Calculated properties

amorphous InGaZnO_x (In/Ga/Zn molar ratio 3/1/1), In atom (neighbours O at 2.11, 2.13, 2.14, 2.20, 2.22 and 2.41 Å; nearest metal Ga at 2.96 Å), defect-free, melt-quenched sample 6 by LAK ΔSCF on r²SCAN geometries (remark: not checked against measurements; a learned potential made the glass) → In 3d chemical shift in binding energy, referenced to the average of all In sites in the defect-free film -0.01 eV
amorphous In-Zn mixed oxide with a molar In-to-Zn ratio of 5:1, In atom (neighbours O at 2.06, 2.11, 2.13 and 2.17 Å; H at 1.89 Å; nearest metal Zn at 2.99 Å; 1.89 Å from the defect) at an O vacancy holding one H (charge +1; as H on metal; the missing O was bonded to 3 In and 1 Zn; nearest metals In at 2.1 Å, In at 2.2 Å, In at 2.6 Å, Zn at 3.3 Å and In at 3.4 Å) by r²SCAN ΔSCF (remark: not checked against measurements; a learned potential made the glass; without the cell's charged background, about 0.2 eV higher per unit of positive charge) → In 3d chemical shift in binding energy, referenced to the average of all In sites in the defect-free film 0.17 eV